Simulation summary

Crystal; Space group; Method; Remark; Formation energy [eV/atom]
Cu2MgSiS2TeSe; #1; optB88-vdW; -; -0.58
MoZn3N4; #31; PET-OMat-S (machine-learned potential); -; -0.26
MnY2Mg3; #123; PBEsol; -; 0.12
In3TlBr4; #65; r2SCAN; -; -0.86
Cu2Ca; #74; LDA; doubtful: it includes the strain energy of another functional's geometry; -0.11
In3P2As; #21; PBEsol; -; -0.20
CsCaTlF4; I4mm; WC; -; -2.89
Ba2ZnF6; P-3m1; PBEsol; -; -3.36
AgPt8; #139; r2SCAN; -; 0.01
WS; #187; PET-OMAD-S (machine-learned potential); -; 0.00
Co2ZrSi2; #139; LDA; doubtful: it includes the strain energy of another functional's geometry; -0.91
Ti2GeSi2; #71; PET-OMat-S (machine-learned potential); -; -0.47
Al2ScCu3O6; #12; r2SCAN-L; doubtful: it includes the strain energy of another functional's geometry; -2.31
Bi3Pt2Fe2Zr4Sb; #5; r2SCAN-L; doubtful: it includes the strain energy of another functional's geometry; -0.55
YFBr2; P63/mmc; LDA; -; -2.99
TlMgYCl6; P312; r2SCAN+SOC; -; -2.15
SnZn2SiAs2P2; #1; r2SCAN+D3(BJ)-ATM; -; -0.29
Ga5InTe3Se3; #8; HSE06+D3(BJ); -; -0.50
ZnNiZr2; #123; mBEEF; -; -0.32
Sn2ZrSe6; #12; OFR2; doubtful: it includes the strain energy of another functional's geometry; -0.71
GaTaHfC; #164; OFR2; -; -0.71
Ti3Ag4; I4/mmm; PET-OMat-S (machine-learned potential); -; -0.01
Ta3W4Mo; Pmm2; PBEsol; -; 0.08
Ag6TeO6; R-3; HSE06; doubtful: it relaxed to a cell whose proportions differ from the given one's by over 8%; -0.35